Computed values

GaAlN2 [P3m1], neutral Al vacancy (site 1 of 3), 48-atom cell, from the pure elements by r²SCAN -> ΔE_f 9.06 eV
divanadium hydride (V₂H) [I4₁/amd], neutral vanadium vacancy defect, 24-atom cell, H-rich growth conditions by PET-OMAD-S (machine-learned potential) -> ΔE_f 2.02 eV
SnGeSSe [Pm], neutral S-on-Se antisite (next to 2 Ge and 1 Sn), 32-atom cell, from the pure elements by GGA-PBEsol (remark: doubtful: it includes the strain energy of another functional's geometry) -> ΔE_f -0.06 eV
W₂Mo₂Se₃Te₅ [P3m1], neutral Te vacancy defect (site 5 of 5), 36 atoms per supercell, pure elements as reference by GGA-PBE (remark: doubtful: it includes the strain energy of another functional's geometry) -> ΔE_f 1.93 eV
rock-salt NaCl, neutral Cu interstitial, 32-atom cell, Na-rich growth conditions by MACE-MPA-0 (machine-learned potential) -> ΔE_f 2.37 eV
TaWMoN₃ [P3m1], neutral Ta vacancy defect, 24 atoms per supercell, pure elements as reference by GGA-PBE -> ΔE_f 0.63 eV
ordered W₀.₅Mo₀.₅Al₅ [P312], neutral Al vacancy defect (site 3 of 5), 36 atoms per supercell, pure elements as reference by GGA-PBEsol -> ΔE_f 2.10 eV
As2Te3 [C2/m], neutral As-on-Te antisite (site 3 of 3), 30-atom cell, Te-rich by optB88-vdW (remark: doubtful: it includes the strain energy of another functional's geometry) -> ΔE_f 0.33 eV
BeCo2Si [Fm-3m], neutral Co-on-Be antisite, 32-atom cell, from the pure elements by PW91 (remark: doubtful: it includes the strain energy of another functional's geometry) -> ΔE_f 2.13 eV
InGaAl2N4 [P-42m], neutral Al-on-In antisite, 32-atom cell, from the pure elements by PBE+D3(BJ) (remark: doubtful: it includes the strain energy of another functional's geometry) -> ΔE_f -3.14 eV
In₅AlP₆ [P4̄m2], neutral In vacancy defect (site 3 of 3), 24 atoms per supercell, pure elements as reference by PET-OMat-S+D3(BJ) (machine-learned potential) -> ΔE_f 4.12 eV
ordered SnS₀.₅Se₁.₅ [P3m1], neutral antisite S on the Sn sublattice (next to 6 Se), 24 atoms per supercell, pure elements as reference by DFT-LDA (remark: doubtful: it includes the strain energy of another functional's geometry) -> ΔE_f 1.95 eV
rock-salt magnesium monosulfide [Fm3̄m], neutral Mg vacancy defect, 32-atom cell, Mg-rich growth conditions by PBE+D3 (remark: doubtful: it includes the strain energy of another functional's geometry) -> ΔE_f 5.61 eV
rock-salt SrSe [Fm-3m], neutral Se interstitial, 32-atom cell, Se-rich by TPSS (remark: doubtful: it includes the strain energy of another functional's geometry) -> ΔE_f 2.07 eV
ordered Sn₀.₂₅Si₀.₇₅ [R3̄m], neutral Si vacancy defect (next to 1 Si and 3 Sn), 32-atom cell, Sn-rich growth conditions by PET-OMat-S (machine-learned potential) -> ΔE_f 1.35 eV
HfNbW₂C₃ [R3m], neutral native C interstitial, 28 atoms per supercell, pure elements as reference by r²SCAN -> ΔE_f -0.21 eV
PtSn₄ [C2/c], neutral O interstitial, 30-atom cell, Sn-rich growth conditions by GGA-PBE (remark: doubtful: it includes the strain energy of another functional's geometry) -> ΔE_f -1.11 eV
TaCo₂ [R3̄m], neutral Co vacancy defect (site 2 of 2), in-plane strain: +1% biaxial, plane: (111), cell size: 24 atoms, μ_Co at the Co-rich limit by GGA-PBEsol -> ΔE_f 2.42 eV
ordered In₀.₂₅Ga₀.₇₅N [P6₃mc], neutral N vacancy defect (site 2 of 2), 32 atoms per supercell, pure elements as reference by GGA-PBE -> ΔE_f 2.50 eV
Ga3PAsSb [P3m1], neutral Ga vacancy (next to 3 As and 1 Sb), 24-atom cell, from the pure elements by PET-OMat-S (machine-learned potential) -> ΔE_f 2.31 eV
alpha-aluminium trifluoride, neutral F vacancy defect, 32-atom cell, Al-rich growth conditions by GGA-PBE -> ΔE_f 2.02 eV
CaMg₂ [P6₃/mmc], neutral Mg vacancy defect (12-fold site), 36-atom cell, Mg-rich growth conditions by r²SCAN (remark: doubtful) -> ΔE_f 1.00 eV
Bi₂SO₅ [Aem2], neutral Bi vacancy defect (5-fold site), 32 atoms per supercell, pure elements as reference by MACE-MPA-0 (machine-learned potential) (remark: doubtful: it includes the strain energy of another functional's geometry) -> ΔE_f 5.31 eV
In₂GaAsSb₂ [Pm], neutral antisite In on the As sublattice (next to 2 Ga and 2 In), 24 atoms per supercell, pure elements as reference by GGA-PBEsol (remark: doubtful: it includes the strain energy of another functional's geometry) -> ΔE_f 1.26 eV